Crystal & System & Method & Remark & Result \\
\hline
gaseous (1,5-cyclooctadiene)dimethylplatinum (PtMe2(cod)) & Pt atom (bonded to 6 C), single molecule in vacuum & r2SCAN ΔSCF on r2SCAN+rVV10 geometries & its lab check passed, but lacked some of these elements; less sure for a transition metal in a compound & core-level Pt 4f7/2 binding-energy shift (relative to Pt bonded to 8 C in gaseous Pt(MeCp)Me3) -0.76 eV; initial-state part of the Pt 4f7/2 shift (relative to Pt bonded to 8 C in gaseous Pt(MeCp)Me3) -0.57 eV; final-state (screening) part of the Pt 4f7/2 shift (relative to Pt bonded to 8 C in gaseous Pt(MeCp)Me3) -0.19 eV \\
bare Co(0001) & Pt atom (in C7H10Pt; bonded to 3 C, and to 3 Co of the surface) of reacted Pt(MeCp)Me3 (split into C7H10Pt (on Co) and 2 × CH3 (on Co)), coverage 1.19 per nm² & r2SCAN ΔSCF on r2SCAN+rVV10 geometries & not checked against measurements; other products may be lower; less sure for a transition metal in a compound & core-level Pt 4f7/2 binding-energy shift (relative to Pt bonded to 8 C in gaseous Pt(MeCp)Me3, after adding the adsorbate-free surface's work function) -2.57 eV; initial-state part of the Pt 4f7/2 shift (relative to Pt bonded to 8 C in gaseous Pt(MeCp)Me3, after adding the adsorbate-free surface's work function) 0.40 eV; final-state (screening) part of the Pt 4f7/2 shift (relative to Pt bonded to 8 C in gaseous Pt(MeCp)Me3, after adding the adsorbate-free surface's work function) -2.97 eV \\
bare Ir(111) & Pt atom (in C9H15Pt; bonded to 8 C) of the adsorbed product of the step Pt(MeCp)Me3 → C9H15Pt* + H* (Pt(MeCp)Me3 dissociates at a C-H bond of the ring's methyl), coverage 0.98 per nm² & PBEsol ΔSCF on r2SCAN+rVV10 geometries & not checked against measurements; the product may have lower forms; a charge-transfer final state, so the main line may lie higher; less sure for a transition metal in a compound & core-level Pt 4f7/2 binding-energy shift (relative to Pt bonded to 8 C in gaseous Pt(MeCp)Me3, after adding the adsorbate-free surface's work function) -0.08 eV \\
bare (110)-oriented tungsten surface & Pt atom (in C8H13Pt; bonded to 4 C, and to 4 W of the surface) of reacted Pt(MeCp)Me3 (split into C8H13Pt (on W) and CH3 (on W)), adsorption density 0.88 nm⁻² & PBEsol ΔSCF on r2SCAN+rVV10 geometries & not checked against measurements; other products may be lower; less sure for a transition metal in a compound & core-level Pt 4f7/2 binding-energy shift (relative to Pt bonded to 8 C in gaseous Pt(MeCp)Me3, after adding the adsorbate-free surface's work function) -1.42 eV \\
clean (001) face of TiSi2 in the C54 structure & Pt atom (in C3H9Pt; bonded to 3 C, and to 2 Si and Ti of the surface) of reacted Pt(MeCp)Me3 (split into C3H9Pt (on Si and Ti) and C6H7 (on Ti)), adsorption density 0.64 nm⁻² & r2SCAN ΔSCF on r2SCAN+rVV10 geometries & not checked against measurements; the thin slab distorts; the surface is metastable, as it has a lower form; other products may be lower; less sure for a transition metal in a compound & core-level Pt 4f7/2 binding-energy shift (relative to Pt bonded to 8 C in gaseous Pt(MeCp)Me3, after adding the adsorbate-free surface's work function) -2.15 eV; initial-state part of the Pt 4f7/2 shift (relative to Pt bonded to 8 C in gaseous Pt(MeCp)Me3, after adding the adsorbate-free surface's work function) 0.53 eV; final-state (screening) part of the Pt 4f7/2 shift (relative to Pt bonded to 8 C in gaseous Pt(MeCp)Me3, after adding the adsorbate-free surface's work function) -2.68 eV \\